Within PET-OMat-S (machine-learned potential), orthorhombic HfMnZn (Ama2) is found to have an E_f of -0.2 eV per atom.